Formula & System & Method & Remark & Result \\
\hline
W(110) with a terrace Cl coverage of 5.3 nm⁻² & etch step *WCl3 + *Cl → WCl4(g) (the W is an adatom, and takes Cl from the terrace), 1.13 nm² cell & rev-vdW-DF2//r²SCAN+rVV10 & not checked against measurements & activation energy from the initial state 0.63 eV; reverse activation barrier relative to the adsorbed products 0.09 eV \\
hydroxylated monoclinic HfO$_{2}$($\bar{1}$11) with 2.3×10¹⁴ cm⁻² terminal and 2.3×10¹⁴ cm⁻² bridging OH groups & reaction (O)2Hf(NEtMe)2* + H2O → (O)2Hf(NEtMe)(OH)* + HNEtMe (co-reactant's ligand exchange; following O-H* + Hf(NEtMe)4 → O-Hf(NEtMe)3* + HNEtMe and then O-H* + O-Hf(NEtMe)3* → (O)2Hf(NEtMe)2* + HNEtMe; the grafted Hf is bonded to three O of the surface), 1.31 nm² cell & RPBE//r²SCAN+rVV10 & r2SCAN+rVV10 missed its lab check on barriers & surface reaction barrier from the adsorbed reactant, E$_{act}$ 0.64 eV; TS energy vs. separated reactants 0.04 eV; E$_{a}$,rev (from adsorbed products) 0.77 eV; E$_{a}$,overall incl. desorption (largest energy increase from any state to a later one) 0.64 eV \\
amorphous TiO$_{2}$ with 4.1×10¹⁴ OH/cm² & reaction C2H5O* → C2H4 + O* + H* at a full inhibitor layer of ethanol (bound by EtOH + OH* → C2H5O* + H2O; 4.1 per nm²), 1.46 nm² cell & rev-vdW-DF2//r²SCAN+rVV10 & r2SCAN+rVV10 missed its lab check on layers' densities and losses; one patch of a glass that a learned potential made & activation energy 1.57 eV; reaction energy excluding product desorption 0.32 eV; reaction energy after desorption of the gaseous product 0.70 eV; desorption energy E$_{des}$ of the gas-phase product 0.38 eV \\
OH-covered Cu$_{2}$O(100) (5.6 bridging OH per nm²), a model for native Cu oxide & reaction O-H* + HfCp2Cl2 → O-Hf(C5H5)2Cl* + HCl (HfCp2Cl2 = dichlorobis(cyclopentadienyl)hafnium), 1.43 nm² cell & HSE06-D3(BJ)//r²SCAN+rVV10 & r2SCAN+rVV10 missed its lab check on barriers & E$_{TS}$ − E$_{IS}$, with the adsorbed state as initial state (IS) 0.75 eV; apparent activation energy relative to the separated reactants -0.70 eV \\